amorphous SiO2 surface with an OH density of 4.1 nm⁻², (benzene)(1,3-cyclohexadiene)ruthenium adsorbed, slab cell with a surface area of 1.45 nm² by transition-state theory on optB88-vdW//r2SCAN+rVV10 (remark: not checked against measurements; one patch of a glass that a learned potential made; the slab has a lower form) → Arrhenius desorption activation energy of the intact molecule at 250 °C 1.15 eV, lg(k_des/s⁻¹), molecular desorption, T = 150 °C 4.2, lg(k_des/s⁻¹), molecular desorption, T = 250 °C 6.8, lg(k_des/s⁻¹), molecular desorption, T = 350 °C 8.6, lg(k_des/s⁻¹), molecular desorption, T = 450 °C 9.9
amorphous Si3N4 with 4.3 NH2 and 4.3 NH per nm², tricarbonyl(cycloheptatriene)molybdenum adsorbed on a full inhibitor layer of acetic acid (bound by AcOH + NH2* → C2H3O2* + NH3; 4.3 per nm²), 1.16 nm² cell by transition-state theory on optB88-vdW//r2SCAN+rVV10 (remark: not checked against measurements; one patch of a glass that a learned potential made; the slab has a lower form; with estimated vibrations) → Arrhenius desorption activation energy of the intact molecule at 250 °C 0.96 eV, lg(k_des/s⁻¹), molecular desorption, T = 150 °C 6.5, lg(k_des/s⁻¹), molecular desorption, T = 250 °C 8.7, lg(k_des/s⁻¹), molecular desorption, T = 350 °C 10.2
clean W(110), bis(tert-butylimido)bis(dimethylamido)molybdenum adsorbed on a full inhibitor layer of trimethoxy(propyl)silane (bound by Si(nPr)(OMe)3 → SiC5H13O2* + CH2O* + ½ H2; 2.0 per nm²), slab cell with a surface area of 1.48 nm² by transition-state theory on optB88-vdW//r2SCAN+rVV10 (remark: not checked against measurements; with estimated vibrations) → Arrhenius desorption activation energy of the intact molecule at 250 °C 1.06 eV, lg(k_des/s⁻¹), molecular desorption, T = 150 °C 7.1, lg(k_des/s⁻¹), molecular desorption, T = 250 °C 9.5, lg(k_des/s⁻¹), molecular desorption, T = 350 °C 11.2
clean Mo(110), MoO2Cl2 adsorbed on a full inhibitor layer of butylphosphonic acid (bound by BuPO3H2 → PC4H10O3* + ½ H2; 5.9 per nm²), slab cell with a surface area of 1.54 nm² by transition-state theory on r2SCAN+rVV10 (remark: not checked against measurements; the adsorbed precursor is ionized, so this holds only at about one per cell; with estimated vibrations) → Arrhenius desorption activation energy of the intact molecule at 400 °C 0.61 eV, log10 of the prefactor of molecular desorption in s⁻¹ at 400 °C 16.4, lg(k_des/s⁻¹), molecular desorption, T = 250 °C 10.5, lg(k_des/s⁻¹), molecular desorption, T = 400 °C 11.9, lg(k_des/s⁻¹), molecular desorption, T = 550 °C 12.7
aminated monoclinic HfO2(001), with 3.8 bridging NH2 and 3.8 bridging OH per nm², (dimethylamino)trimethylsilane adsorbed, 1.06 nm² cell by transition-state theory on r2SCAN+rVV10 (remark: not checked against measurements; the slab has a lower form) → Arrhenius desorption activation energy of the intact molecule at 250 °C 0.61 eV, log10 of the prefactor of molecular desorption in s⁻¹ at 250 °C 17.4, lg(k_des/s⁻¹), molecular desorption, T = 150 °C 10.1, lg(k_des/s⁻¹), molecular desorption, T = 250 °C 11.5, lg(k_des/s⁻¹), molecular desorption, T = 350 °C 12.5, lg(k_des/s⁻¹), molecular desorption, T = 450 °C 13.1
clean Ru(0001), (benzene)(1,3-cyclohexadiene)ruthenium adsorbed on a full inhibitor layer of butanethiol (bound by BuSH → C4H9S* + ½ H2; 5.7 per nm²), less one molecule per cell,, slab cell with a surface area of 1.57 nm² by transition-state theory on r2SCAN+rVV10 (remark: not checked against measurements; with estimated vibrations) → Arrhenius desorption activation energy of the intact molecule at 250 °C 0.55 eV, log10 of the prefactor of molecular desorption in s⁻¹ at 250 °C 17.9, lg(k_des/s⁻¹), molecular desorption, T = 150 °C 11.4, lg(k_des/s⁻¹), molecular desorption, T = 250 °C 12.6
amorphous Al2O3 with 7.2 OH per nm², GaCl3 adsorbed on a full inhibitor layer of (dimethylamino)trimethylsilane (bound by SiMe3(NMe2) + H* → SiC3H9* + C2H7N; 2.7 per nm²), 1.11 nm² cell by transition-state theory on r2SCAN+rVV10 (remark: not checked against measurements; one patch of a glass that a learned potential made; the slab has a lower form; with estimated vibrations) → Arrhenius desorption activation energy of the intact molecule at 250 °C 1.36 eV, log10 of the prefactor of molecular desorption in s⁻¹ at 250 °C 18.1, lg(k_des/s⁻¹), molecular desorption, T = 150 °C 1.9, lg(k_des/s⁻¹), molecular desorption, T = 250 °C 5.0, lg(k_des/s⁻¹), molecular desorption, T = 350 °C 7.1